DFT results

LaGa2(10-12)/B4C(010)
functional: r2SCAN+rVV10
remark: this method failed a lab check: work of separation
work per unit area to separate the interface into two free surfaces: 3.48 J/m²

Ir(111)/Ta2C(0001)
functional: r2SCAN+rVV10
work per unit area to separate the interface into two free surfaces: 6.66 J/m²
closest atomic contact across the interface: 2.50 angstrom
ΔΦ (film relative to the substrate): 0.594 eV

GaSb(110)/PbS(110) interface, coincidence cell 3
functional: r2SCAN+rVV10 with HSE06 band edges
valence band offset Ev(film) − Ev(substrate): 0.726 eV
conduction band offset Ec(film) − Ec(substrate): 0.897 eV

In(101) on a MgO(001) substrate
functional: r2SCAN+rVV10
remark: this method failed a lab check: a work of adhesion's change between two substrates
reversible work per unit area to separate the interface into two free surfaces: 0.480 J/m²
effective work of adhesion min(W_sep, 2γ_metal): 0.475 J/m²
θc: 94.6 °

Na2FeAlO4 [No. 76]
functional: r2SCANh
total magnetic moment per atom: 0.00 Bohr magnetons per atom

V5CuB6 [Pmmn]
functional: r²SCAN
theoretical bandgap: 0.00 eV

SrGe2As2 [No. 105]
functional: HSE06
theoretical bandgap: 0.54 eV

PdSb2(100)/RbH(100)
functional: r2SCAN+rVV10
remark: this method failed a lab check: work of separation
work per unit area to separate the interface into two free surfaces: 0.425 J/m²

MgS(100)/BiGaO3(001)
functional: r2SCAN+rVV10
work per unit area to separate the interface into two free surfaces: 1.00 J/m²
closest atomic contact across the interface: 1.97 angstrom
interface dipole barrier: -0.00924 eV

BeO(10-10)/ZnGeN2(100)
functional: r2SCAN+rVV10
work per unit area to separate the interface into two free surfaces: 0.926 J/m²
closest atomic contact across the interface: 1.78 angstrom
interface dipole barrier: -0.262 eV

Fm-3m CaS(100) on Pnnm OsSb2(010)
functional: r2SCAN+rVV10 with HSE06 band edges
valence band offset Ev(film) − Ev(substrate): -0.295 eV
conduction band offset Ec(film) − Ec(substrate): 2.22 eV

TaYO4 on top of GaN
functional: r2SCAN with hybrid band edges
remark: a learned potential made the glass; this method failed a lab check: barrier for electrons
electron injection barrier: 1.62 eV

W on BAs(110)
functional: r2SCAN with HSE06 band edges
remark: this method failed a lab check: a barrier's change between two contacts on one III–V crystal; this method failed a lab check: a barrier's change between two nitrides or other such compounds on Si or Ge
n-type Schottky barrier: 1.33 eV
p-type Schottky barrier: 0.434 eV

HgCdTe2(100) [zincblende (110)]/ZnSnAs2(110) interface
functional: r2SCAN+rVV10 with HSE06 band edges
valence band offset Ev(film) − Ev(substrate): -0.357 eV
conduction band offset Ec(film) − Ec(substrate): -0.568 eV

SnO2(100)/BeO(11-20)
functional: r2SCAN+rVV10
work per unit area to separate the interface into two free surfaces: 0.849 J/m²
closest atomic contact across the interface: 1.69 angstrom
interface dipole barrier: 0.364 eV

CaF2(111) contacted by Al(111)
functional: r2SCAN+rVV10 with HSE06 band edges
remark: this method failed a lab check: a barrier's change between two metals on one substrate
n-type Schottky barrier: 2.72 eV
p-type Schottky barrier: 6.77 eV